Calculated properties

α-quartz SiO2, Cu_i–C_O complex, charge 0, spin 1/2, about C1 symmetry, nucleus: O with 2 Si at 1.61 to 1.63 Å, 2.79 Å from the atom with the most spin; r2SCAN on HSE06 geometries; quadrupolar coupling constant χ of oxygen-17 -4.93 MHz; net unpaired spin inside the atomic Voronoi polyhedron 0.020 electrons
baddeleyite-type HfO2, point defect Cr_Hf, charge -2, spin 2, about C1 symmetry, nucleus: O with 3 Hf at 2.05 to 2.13 Å, 3.31 Å from the atom with the most spin; PBEsol on HSE06 geometries (remark: the sign means little, as η is near 1); quadrupolar coupling constant χ of oxygen-17 -0.59 MHz